Simulation summary

* bare Cu(111), reaction [C2H4S2]H* + Ru(EtCp)2 → [C2H4S2]Ru(EtCp)* + EtCpH (Ru(EtCp)2 = bis(ethylcyclopentadienyl)ruthenium) at a full inhibitor layer of 1,2-ethanedithiol (bound by ethanedithiol → C2H5S2* + ½ H2; 6.1 per nm²), 1.48 nm² cell, gas at 10 Pa: transition-state theory on r2SCAN+rVV10 (remark: not checked against measurements; with estimated vibrations) Arrhenius activation energy referenced to the adsorbed state at 250 °C 1.55 eV, lg(A/s⁻¹) for the forward reaction of the adsorbed reactant, T = 250 °C 13.9, log10 of the first-order rate constant for reaction of the adsorbed species, in s⁻¹, at 250 °C -1.1, log10(k_rev/s⁻¹) at 250 °C 1.2, Arrhenius activation energy for product desorption into the gas phase at 250 °C 1.57 eV, log10 of the attempt frequency for desorption of the volatile product in s⁻¹ at 250 °C 17.7
* bare CoSi2(111), ending in a Si-Co-Si trilayer, HfCl4 adsorbed on a full inhibitor layer of butanethiol (bound by BuSH → C4H9S* + H*; 3.6 per nm²), 1.10 nm² cell: r2SCAN+rVV10 (remark: not checked against measurements) adsorption energy for molecular (undissociated) adsorption, negative if favorable -0.45 eV
* a-HfO2 with an OH site density of 6.7 sites/nm², reaction Si3H8 → SiH(SiH3)2* + H*, surface cell area 1.19 nm²: rev-vdW-DF2//r2SCAN+rVV10 (remark: not checked against measurements; one patch of a glass that a learned potential made) ΔE, separated reactants → adsorbed products 0.40 eV
* a-SiO2 with an OH site density of 4.1 sites/nm², reaction CoCp(CO)2 → Co(C5H5)(CO)* + CO (CoCp(CO)2 = dicarbonyl(cyclopentadienyl)cobalt) at a full inhibitor layer of acetic acid (bound by AcOH + OH* → C2H3O2* + H2O; 3.4 per nm²), surface cell area 1.45 nm²: ωB97M-V//r2SCAN+rVV10 (remark: not checked against measurements; one patch of a glass that a learned potential made; the slab has a lower form) ΔE, separated reactants → adsorbed products 1.09 eV, reaction energy to the fully separated products, referenced to the separated reactants 1.25 eV
* Ge(100)-(2×1), with one H on each dimer atom, bis(ethylcyclopentadienyl)ruthenium adsorbed, 1.28 nm² cell: r2SCAN+rVV10 shortest adsorbate–surface Ru–H distance (Ru of the adsorbate, H of the surface) 3.03 Å
* pristine TiN(100), H2 adsorbed on a full inhibitor layer of trimethoxy(phenyl)silane (bound by SiPh(OMe)3 → SiC8H11O2* + CH3O*; 1.1 per nm²), 10 Pa gas pressure, 1.78 nm² cell: transition-state theory on optB88-vdW//r2SCAN+rVV10 (remark: r2SCAN+rVV10 missed its lab check on layers' densities and losses) log10 of the equilibrium fractional coverage by the intact molecule at 250 °C, ignoring reactions -8.9
* Ru(0001) with O adatoms occupying 25% of the hcp hollow sites in a (2×2) array, MoO2Cl2 adsorbed on a full inhibitor layer of (dimethylamino)trimethylsilane (bound by SiMe3(NMe2) → SiC3H9* + C2H6N*; 1.1 per nm²), 10 Pa gas pressure, 1.76 nm² cell: transition-state theory on r2SCAN+rVV10 (remark: not checked against measurements; the inhibitors move aside, over an unknown barrier; with estimated vibrations) log10 of the equilibrium fractional coverage by the intact molecule at 400 °C, ignoring reactions -0.9
* model native oxide of Mo: a-MoO3, 4.1 OH nm⁻², reaction C4H9S* + H2 → BuSH + H* at a full inhibitor layer of butanethiol (bound by BuSH + OH* → C4H9S* + H2O; 4.1 per nm²), surface cell area 1.46 nm²: r2SCAN+rVV10 (remark: one patch of a glass that a learned potential made) length of the new H-Mo bond in the product 1.89 Å
* bare Mo(110) slab, reaction MoO2Br2 → MoO2Br* + Br* at a full inhibitor layer of butanethiol (bound by BuSH → C4H9S* + ½ H2; 5.9 per nm²), 10 Pa gas pressure, 1.54 nm² cell: transition-state theory on rev-vdW-DF2//r2SCAN+rVV10 (remark: not checked against measurements; from a constrained structure, not a true saddle; other bonds change too; the adsorbed precursor is ionized, so this holds only at about one per cell; the inhibitors move aside, over an unknown barrier; the top may be a constrained point on the way into the layer; with estimated vibrations) log10 of the net rate per site in s⁻¹ at 250 °C, for this reaction in the absence of competing ones -16.5, log10 of the net rate per site in s⁻¹ at 400 °C, for this reaction in the absence of competing ones -13.0, log10 of the net rate per site in s⁻¹ at 550 °C, for this reaction in the absence of competing ones -10.8
* bare Co(0001) slab, reaction MoO2Cl2 → MoOCl2* + O* at a full inhibitor layer of butylphosphonic acid (bound by BuPO3H2 → PC4H10O3* + ½ H2; 5.4 per nm²), less one molecule per cell,, surface cell area 1.47 nm²: rev-vdW-DF2//r2SCAN+rVV10 (remark: not checked against measurements; from a constrained structure, not a true saddle; the inhibitors move aside, over an unknown barrier; the top may be a constrained point on the way into the layer) ΔE_TS (vs. separated reactants) 0.38 eV, TS energy on the inhibited surface relative to that on the uninhibited surface, each at its best site 1.85 eV
* bare W(110) slab, reaction C3H7O* + H2 → iPrOH + H* at a full inhibitor layer of isopropanol (bound by iPrOH → C3H7O* + ½ H2; 4.0 per nm²), surface cell area 1.48 nm²: r2SCAN+rVV10 H–O separation at the saddle point for the bond that forms 1.18 Å, H-H distance at the transition state, for a bond that the reaction breaks 2.28 Å, smallest of the 3 scissile oxygen–tungsten bond distances at the transition state 2.24 Å, longest oxygen–tungsten distance in the transition state among the 3 such bonds broken in the reaction 2.91 Å, lower bound on the imaginary frequency of the transition state 1157 1/cm, ZPE correction to the transition-state energy, relative to the separated reactants 0.03 eV
* hydroxylated (0001) surface of hexagonal La2O3 with 10.0 OH groups per nm², reaction [C4H9S]* + Ru(tmm)(CO)3 → [C4H9S]Ru(tmm)(CO)2* + CO (Ru(tmm)(CO)3 = tricarbonyl(trimethylenemethane)ruthenium) at a full inhibitor layer of butanethiol (bound by BuSH + OH* → C4H9S* + H2O; 5.8 per nm²), 10 Pa gas pressure, 1.20 nm² cell: transition-state theory on rev-vdW-DF2//r2SCAN+rVV10 (remark: not checked against measurements; from a constrained structure, not a true saddle; the slab has a lower form; the surface has many forms, and lower ones may exist; with estimated vibrations) log10 of the first-order rate constant for reaction of the adsorbed species, in s⁻¹, at 250 °C -48.9
* OH-terminated a-Ta2O5 (4.7 groups/nm²) following O–H* + Mo[NC(CH3)3]2[N(CH3)2]2(g) → O–Mo[NC(CH3)3]2[N(CH3)2]* + HN(CH3)2(g), H2 adsorbed, surface cell area 1.27 nm²: r2SCAN+rVV10 (remark: one patch of a glass that a learned potential made; the reference surface relaxed to a lower form; the slab has a lower form) shortest adsorbate–surface H–Mo distance (H of the adsorbate, Mo of the surface) 3.35 Å, q_Bader of the adsorbed molecule -0.01 e
* wurtzite CoO(0001) with 5.7 bridging OH per nm² (a model of cobalt's native oxide), reaction O-H* + Ru(tmm)(CO)3 → O-Ru(CO)3(tmm·H)* (Ru(tmm)(CO)3 = tricarbonyl(trimethylenemethane)ruthenium) at a full inhibitor layer of 3-hexyne (bound by hexyne + H* → C6H11*; 2.8 per nm²), 1.40 nm² cell, gas at 10 Pa: transition-state theory on rev-vdW-DF2//r2SCAN+rVV10 (remark: not checked against measurements; from a constrained structure, not a true saddle; the final products' energy is unknown; this method nearly closes the oxide's gap; with estimated vibrations) log10 of the net rate per site in s⁻¹ at 150 °C, for this reaction in the absence of competing ones -42.0, log10 of the net rate per site in s⁻¹ at 250 °C, for this reaction in the absence of competing ones -34.1, log10 of the net rate per site in s⁻¹ at 350 °C, for this reaction in the absence of competing ones -28.7
* a-Si3N4 with an areal density of 4.3 per nm² for NH2 and 4.3 per nm² for NH, reaction N-H* + Ni(dmap)2 → N-Ni(dmap)* + Hdmap (Ni(dmap)2 = bis(1-dimethylamino-2-propoxo)nickel), 10 Pa gas pressure, 2.33 nm² cell: transition-state theory on optB88-vdW//r2SCAN+rVV10 (remark: r2SCAN+rVV10 missed its lab check on sticking probabilities; a lower, reacted state exists; a structure isn't fully relaxed; its edge-sharing tetrahedra may be unusually reactive; its electronic state is in doubt; one patch of a glass that a learned potential made; the slab has a lower form) Arrhenius activation energy referenced to the adsorbed state at 250 °C 1.15 eV, log10 of the first-order rate constant for reaction of the adsorbed species, in s⁻¹, at 250 °C 2.6, log10 of the reaction probability per impingement at T = 250 °C -4.3
* bare Cu(111) vs. methylated amorphous SiO2 standing in for SiOCH, σ(Si-CH3) = 2.8 nm⁻², σ(OH) = 1.4 nm⁻², initial uptake of tricarbonyl(1,3-cyclohexadiene)ruthenium with no inhibitor, precursor gas at 10 Pa: transition-state theory on rev-vdW-DF2//r2SCAN+rVV10 (no better than guessing on published processes) (remark: this method missed its lab check on sticking probabilities; first steps on ideal surfaces, not a film's selectivity; one patch of a glass that a learned potential made; the limits are for a further step that takes 1 s or no time; the slab may have a lower form; this approach missed its lab check on selectivity) lower limit of log10 r_uptake(Cu(111)) − log10 r_uptake(SiOCH) at 150 °C 11.4, lower limit of log10 r_uptake(Cu(111)) − log10 r_uptake(SiOCH) at 250 °C 7.3, lower limit of log10 r_uptake(Cu(111)) − log10 r_uptake(SiOCH) at 350 °C 4.5